First-principles data

Crystal & Space group & System & Method & Remark & Surface energy [J/m²] \\
\hline
scandium bismuth selenide (Sc5Bi4Se) & I4/mmm & (100)-oriented surface, d_slab = 8.3 Å & optPBE-vdW & doubtful: it includes the strain energy of another functional's geometry & 0.9 \\
scandium indium oxide (Sc4In2O) & I4/mmm & (001)-oriented surface, d_slab = 7.5 Å & hybrid DFT (HSE06) & doubtful: it includes the strain energy of another functional's geometry & 0.8 \\
Fe6Co & I4/mmm & (110) surface, 7.9 Å film & DFT-PBEsol & - & 2.9 \\
InGa4PAs4 & Imm2 & (100)-oriented surface, d_slab = 8.1 Å & DFT (r2SCAN) & - & 0.7 \\
AgBGeO4 & I-4 & (100)-oriented surface, d_slab = 9.7 Å & LAK & doubtful: it includes the strain energy of another functional's geometry & 1.3 \\
Au-Ag compound AuAg3 & Cmcm & (110)-oriented surface, d_slab = 9.9 Å & EAM (force field) & - & 1.4 \\
Cd5S2Te3 & Imm2 & (100)-oriented surface, d_slab = 6.6 Å & DFT (LDA) & doubtful: it includes the strain energy of another functional's geometry & 0.4 \\
La5NS4 & I4/mmm & (110) surface, 8.6 Å film & r²SCAN+rVV10 & - & 0.7 \\
CsCNSe & Pnma & (100)-oriented surface, d_slab = 8.1 Å & SCAN+rVV10 & doubtful: it includes the strain energy of another functional's geometry & 0.2 \\
HfPdCuSi2 & I-4m2 & (100) surface, 5.6 Å film & hybrid DFT (HSE06) & doubtful: it includes the strain energy of another functional's geometry & 2.0 \\
Ti-Ag compound Ti2Ag & I4/mmm & (101)-oriented surface, d_slab = 14.1 Å & DFT (LDA) & doubtful: it includes the strain energy of another functional's geometry & 2.3 \\
IrSbAs & P21/c & (001)-oriented surface, d_slab = 11.7 Å & DFT (r2SCAN) & - & 1.3 \\
Ir-Rh-Al compound Ir4RhAl5 & P4/mmm & (110)-oriented surface, d_slab = 6.3 Å & DFT-PBEsol & - & 2.2 \\
PtCuAl & F-43m & (110) surface, 10.2 Å film & PET-OMat-S (machine-learned potential) & - & 1.1 \\
Ru-Rh compound RuRh3 & P63/mmc & (0001)-oriented surface, d_slab = 4.3 Å & DFT (r2SCAN) & - & 2.3 \\
scandium aluminum nitride (ScAlN2) & P4/nmm & (001)-oriented surface, d_slab = 8.4 Å & DFT (r2SCAN) & - & 1.1 \\
Y-Zr-Ga compound YZr2Ga & Cmcm & (001)-oriented surface, d_slab = 8.3 Å & HISS & doubtful: it includes the strain energy of another functional's geometry & 1.5 \\
Ti-Ni-Cu compound Ti2Ni3Cu & P-3m1 & (11-20)-oriented surface, d_slab = 4.1 Å & r²SCAN+rVV10 & - & 2.2 \\
Ti-Pt-Cu compound TiPt2Cu & I4/mmm & (100)-oriented surface, d_slab = 7.8 Å & DFT-PBEsol & - & 2.6 \\
magnesium cadmium zinc selenide (Mg2CdZn2Se5) & Imm2 & (100)-oriented surface, d_slab = 6.2 Å & DFT-PBEsol & - & 0.5 \\
ScPtGa & Pnma & (010) surface, 8.7 Å film & hybrid DFT (HSE06) & doubtful: it includes the strain energy of another functional's geometry & 1.7 \\
Ag-Cu-Al compound Ag3CuAl3 & I4mm & (110)-oriented surface, d_slab = 4.2 Å & MACE-MPA-0 (machine-learned potential) & - & 0.9 \\
chalcopyrite LiAlTe2 & - & (110)-oriented surface, d_slab = 15.7 Å & DFT-PBEsol & - & 0.4 \\
thallium copper zirconium selenide (TlCuZrSe3) & Cmcm & (110)-oriented surface, d_slab = 7.4 Å & HISS+SOC & doubtful: it includes the strain energy of another functional's geometry & 0.4 \\